compound; space group; functional; remark; magnetic moment [μ_B/atom]
Zn2Ni3SbO8; R-3m; r2SCAN; -; 0.00
Mg7Cd16ZnSe16S8; Pm; HSEsol; -; 0.00
Ga5As3Te3; Pmm2; r2SCAN; -; 0.00
scheelite-type barium molybdate; I41/a; vdW-DF-cx; -; 0.00
Ga3O3(PO4); R3m; HSE06; -; 0.00
CaNi2Si; P63/mmc; r2SCAN; -; 0.00
Mg6TiO8; Fm-3m; HSE06; -; 0.00
Zr36TaGe17N18; P-6m2; r2SCAN; -; 0.00
PSe; Pbcn; r2SCAN+D4; -; 0.00
LuAsO4; I41/amd; r2SCAN; -; 0.00
Y3Mg; P63/mmc; r2SCAN; -; 0.00
LiPbI3 (lithium lead iodide); R-3; r2SCAN+rVV10; -; 0.00
ordered ZnPbSb0.5P1.5; C2; r2SCAN+rVV10; -; 0.00
ordered Ba0.5Ca0.5Sn; Cmcm; r2SCAN; -; 0.00
CdBeS2; Pna21; r2SCAN; -; 0.00
ZrNb2Te6; P-31m; rev-vdW-DF2; -; 0.00
Ni3Zn; Pm-3m; r2SCAN+rVV10; -; 0.36
ordered AgIn0.5Al0.5O2; P-3m1; r2SCAN; -; 0.00
SrGa2O4 (strontium gallate); Pnma; r2SCAN; -; 0.00
K3In2Te4; P1; r2SCAN+rVV10; -; 0.00
Zn6VO4(PO4)3; P1; r2SCAN; -; 0.00
ZnIn2SnP4; I-4; HSE06; -; 0.00
Hf6CN5; C2/m; r2SCAN; -; 0.00
Pd48BeP15; Cm; r2SCAN; -; 0.00
Dy3Au4Zn2; Pnma; r2SCAN+rVV10; 4f moments left out; 0.00
PuMgRhIn3; Pmma; r2SCAN; -; 0.00
Ca2GaSi; Amm2; r2SCAN; -; 0.00
Ga3AlO6; P-1; r2SCAN; -; 0.00
Fe3Al2Si3; P-1; r2SCAN+rVV10; -; 0.00
GeNbTe6; Pm; r2SCAN+D4; -; 0.00
LaAu2In4; Pnma; r2SCAN; -; 0.00
rhombohedral Lu6UO12; -; r2SCAN+rVV10; -; 0.00